Calculations on La2Rh4FeAs3 (P-4m2, #115) with DFT (PBEsol) yield a volume of 17.7 Å³ per atom.
With SevenNet-0 (machine-learned potential), we obtain for Cs2RbNbOF5 (I4mm, #107) ((100) plane strained biaxially by +2%) a volume of 22.1 Å³ per atom.
With DFT-LDA, we obtain for H4PbNCl3 (R3, #146) an electron effective mass of 0.50 electron masses.
Calculations on xenon (Fm-3m, #225) with HSE06+D3 yield a bulk modulus of 2 GPa. In the lab, Xe (fcc, Fm-3m) shows a bulk modulus of 3.6 GPa.
Calculations on ordered HfTaS2.5Se1.5 (P3m1, #156) with r2SCAN+D3(BJ) yield a formation energy of -1.40 eV per atom.
With r2SCAN meta-GGA, we obtain for CrCu3 (Pm-3m) (on the lattice of CrIr3) a bulk modulus of 81 GPa.
With BEEF-vdW, we obtain for ordered Sn0.5Ge0.5S0.5Se1.5 (P3m1, #156) ((0001) plane strained biaxially by +2.4%) an energy relative to the unstrained cell of 9.874 meV/atom and a mean in-plane stress, positive in tension of 2.345 GPa.
Calculations on BaMg2Au2 (I4/mmm, #139) (uniaxial strain ∥ [001]: +1.5%) with r2SCAN meta-GGA yield a lattice constant a of 4.440 Å, a lattice constant c of 12.85 Å, a density of 7.605 g/cm³, a mean distance to the nearest neighbour of 2.915 Å, a shortest distance from Au to its first shell of neighbours of 2.768 Å and a longest distance from Au to its first shell of neighbours of 3.118 Å.